r²SCAN ΔSCF on r²SCAN+rVV10 geometries predicts that a C atom (in C6H16O4V; bonded to H, O and 2 C; one of 2 alike) of the adsorbed product of the step O-VO(OiPr)2* + H2O → O-V(OH)2(OiPr)2* (earlier: VO(OiPr)3 binds at O-H and loses OiPr as iPrOH) on hydroxylated α-cristobalite SiO<sub>2</sub>(101) (single silanols, 4.9 OH/nm²) (adsorbed at a surface density of 0.61 × 10¹⁴ per cm²) (remark: not checked against measurements; the product may have lower forms) has a core-level C 1s binding-energy shift (relative to C bonded to H, O and 2 C in gaseous VO(OiPr)3) of 0.06 eV, an initial-state part of the C 1s shift (relative to C bonded to H, O and 2 C in gaseous VO(OiPr)3) of 0.70 eV and a final-state (screening) part of the C 1s shift (relative to C bonded to H, O and 2 C in gaseous VO(OiPr)3) of -0.64 eV.
DFT-r2SCAN predicts that Re diffusing by the vacancy mechanism in hexagonal tantalum nitride (TaN) (space group P-62m, #189) (Ta-site substitutional–vacancy pair, vacancy also on the Ta site) has a Bader charge of Re (in the lowest state) of 0.47 e, a magnetic moment of Re (in the lowest state) of 0 μB, a relaxation volume (in the lowest state) of -5.6 Å³ and a shortest Re-N distance (in the lowest state) of 1.98 Å.